Calculated properties

We ran r²SCAN on the Σ19 (532)[-111] symmetric tilt grain boundary in fcc Ag and found that its shortest Ag-Ag distance is 2.69 Å.